First-principles data

Crystal; System; Method; Remark; Result
bare Co(0001); "reaction Cl* + SiMe3* → SiMe3Cl (ligand's removal by a reducing agent's fragment; following SiMe3Cl → SiMe3* + Cl*; the grafted Si is bonded to three Co of the surface), 0.84 nm² cell"; r2SCAN+rVV10; -; "ZPE contribution to the activation energy 0.01 eV; difference in zero-point energy between the separated products and the reactant state (products minus reactant) 0.01 eV"
atomic O adsorbed on chlorinated rutile TiO2(110), with 2.6 terminal Cl and 2.6 bridging Cl per nm²; areal density of adsorbates: 0.87 nm⁻²; HSE06-D3//r2SCAN+rVV10; "not checked against measurements; depends on the slab's thickness; a bond of the surface opens"; "adsorption energy, defined as E(adsorbate/surface) − E(surface) − E(free adsorbate) -2.90 eV; E(adsorbate/surface) − E(surface) − ½E(O₂) -0.19 eV"